| formula | symmetry | system | functional | remark | result |
|---|---|---|---|---|---|
| (1 0 0) RhYPO surface | P4/nmm, tetragonal | 7.8 Å slab | r²SCAN+rVV10 | - | D(E) averaged from about 0.2 eV below to about 0.2 eV above EF 0.201 states/eV per atom |
| Ta-Nb compound TaNb2 | - | (001) surface slab, roughly 10 Å in thickness, outermost Nb sites occupied by Hf | SCAN+rVV10 | - | work function φ 3.6 eV |
| CoPd6Zn | P4/mmm | neutral Zn vacancy, 32-atom cell, from the pure elements | PET-OMat-S (machine-learned potential) | - | formation enthalpy 2.4 eV |
| silver rhodium tin sulfide (AgRhSnS4) | Imma, orthorhombic | neutral Rh vacancy (VRh), supercell of 28 atoms | HSE06 | doubtful: a missing or small moment may come from starting with too little spin, or none | calculated largest gap near EF 1.387 eV; calculated energy of the lowest unoccupied state relative to the highest occupied state 0.000 eV |
| Ca-Pt-Ga compound Ca3Pt4Ga2 | C2/m, monoclinic | (0 1 0) slab, 8.5 Å slab | WC | - | calculated band gap 0.0 eV |
| Ca2Pd3Si | R-3m | neutral Ca-on-Pd antisite, 24-atom cell, from the pure elements | MS0 | doubtful: it includes the strain energy of another functional's geometry | formation enthalpy 2.9 eV |
| Nb-V compound Nb3V5 | Cmmm, orthorhombic | - | r2SCAN | - | D(E) averaged from about 0.2 eV below to about 0.2 eV above EF 1.343 states/eV per atom |
| MgCdSn4O6 | Cm | neutral Sn vacancy (site 4 of 4), 36-atom cell | HSE06+D3(BJ) | - | calculated energy of the lowest unoccupied state relative to the highest occupied state 1.219 eV |
| Ba-Ag-Zn compound BaAg5Zn2 | Immm, orthorhombic | (0 1 0) slab, 3.8 Å slab | PBEsol | - | γ_surf 0.9 J m-2 |
| ordered Sn0.1875Si0.3125Ge0.5 | I-4, tetragonal | B atom occupying a Si lattice site (BSi) (site 2 of 3), 1 out of 10 | MACE-MPA-0 (machine-learned potential) | - | substitution energy 1.1 eV |
| YPSe4 | - | Sb atom occupying a P lattice site (SbP) in a sheet, 1 out of 6 | HISS+SOC | - | calculated largest gap near EF 2.535 eV; calculated energy of the lowest unoccupied state relative to the highest occupied state 2.535 eV |
| Rh-Pt compound RhPt3 | Pm-3m, cubic | - | v2-sregTM | - | D(E) averaged from about 0.2 eV below to about 0.2 eV above EF 1.762 states/eV per atom; mean magnitude of the group velocity on the Fermi surface 3.433 10⁵ m/s |
| MnTi2Se4S2 | C2/m, monoclinic | - | r²SCAN+rVV10 | - | D(E) averaged from about 0.4 eV below to about 0.4 eV above EF 0.243 states/eV per atom; spin polarization near the Fermi level 30.20 %; largest local spin magnetic moment μ_spin 3.178 μB; mixing enthalpy with respect to C2/m Ti2MnSe6 and C2/m Ti2MnS6 -1.666 meV atom⁻¹ |
| Hf2Zr2CoRuSi4 | Cm | - | r2SCAN | - | average distance between Co and its 4 nearest neighbours 2.321 Å; average distance between Ru and its 4 nearest neighbours 2.370 Å |
| MoSi2-type Ti2Pd | I4/mmm | Bi substituting for Ti, 10% Bi | HSE06 | - | D(E) averaged from about 0.4 eV below to about 0.4 eV above EF 0.501 states/eV per atom |
| copper gallium telluride (CuGa5Te8) | C2, monoclinic | neutral Ga vacancy (VGa) (site 3 of 4), pure-element reservoirs, 42-atom supercell | HSE06 | doubtful: it includes the strain energy of another functional's geometry | formation enthalpy 2.9 eV |
| lithium copper niobium selenide (LiCuNb2Se6) | R3, rhombohedral | - | MACE-MPA-0 (machine-learned potential) | - | volume 21 Å³ per atom |
| Fe-Co-Ni compound FeCo2Ni2 | R-3m, rhombohedral | (10-11) slab, 8.5 Å slab | r2SCAN | - | work function φ 4.6 eV |
| MoPO4F | C2/c | - | rMS-RPBEl | - | calculated band gap 0.0 eV |
| ScSbO4 | I41md | Sn substituting for Sb, 1 in 4 | r2SCAN | - | lattice parameter a 6.714 Å; lattice parameter c 6.406 Å; mean distance between the dopant and its 6 nearest neighbours 2.070 Å; change in cell volume per atom 1.165 % |
| Pb5CdS3Se3 | Pmm2 | neutral Pb vacancy (site 4 of 5), 24-atom cell | HSE06 | - | calculated largest gap near EF 0.889 eV; calculated energy of the lowest unoccupied state relative to the highest occupied state 0.000 eV |
| In8N3As5 | Pmm2 | neutral In vacancy (site 2 of 5), 32-atom cell | PBE0 | doubtful: the moment doesn't fit the electron count, so bands are partly filled on this k-mesh | calculated energy of the lowest unoccupied state relative to the highest occupied state 0.000 eV; M_tot per cell 2 μB; largest local spin magnetic moment μ_spin 0.807 μB |
| (0 1 0) Zn2Hg2STe3 surface | Cm, monoclinic | 8.7 Å slab | r²SCAN+D4 | - | calculated band gap 1.5 eV |
| scandium manganese aluminum silicide (Sc3MnAl3Si2) | P31m, trigonal | - | r2SCAN | not the ground state | lattice parameter a 6.605 Å; lattice parameter c 4.037 Å |
| V2Co3NiSi6 | R3m | - | HISS | - | D(E) averaged from about 0.4 eV below to about 0.4 eV above EF 0.235 states/eV per atom |
| Ni-In-Sn compound NiInSn | F-43m, cubic | - | LDA | - | volume 19 Å³ per atom |
| PtPd5GeSi2 | Amm2 | - | HSE12s | - | calculated band gap 0.0 eV |
| V-Pt-Ga compound VPtGa | I4mm, tetragonal | (1 1 0) slab, 9.8 Å slab | PBEsol | - | work function φ 4.5 eV |
| (1 0 0) ordered Mg0.5Zn0.5Te surface | Pnma, orthorhombic | 11.2 Å slab | HSE06 | - | electron affinity (EA) 3.9 eV |
| MgCuMn3O8 | C2/m | - | OFR2 | - | D(E) averaged from about 0.4 eV below to about 0.4 eV above EF 0.386 states/eV per atom; spin polarization near the Fermi level -7.48 %; largest local spin magnetic moment μ_spin 2.578 μB |
| Hf-Ir-Cu compound HfIrCu4 | F-43m, cubic | Ta atom occupying a Hf lattice site (TaHf), 1 out of 4 | BEEF-vdW | - | D(E) averaged from about 0.4 eV below to about 0.4 eV above EF 0.581 states/eV per atom |
| Ti-Ru-Ir compound Ti6Ru5Ir | Immm, orthorhombic | Sc atom occupying a Ti lattice site (ScTi) (next to 2 Ir and 6 Ru), 1 out of 12 | PET-OMat-S (machine-learned potential) | - | substitution energy 0.0 eV |